Simulation summary

r²SCAN predicts that PdNi2InSb (palladium nickel indium antimonide) in P3m1 has a V/N of 16 A^3/atom.
HSE gives a (100)-oriented surface of Pd5Te2 (palladium telluride) in C2/m (12.4 Å slab) (remark: doubtful: the cells may differ in a second way, such as a distortion that only some of them made, so their differences needn't come from the stated change) a DOS near E_F (about ±0.2 eV) of 0.469 states/eV per atom.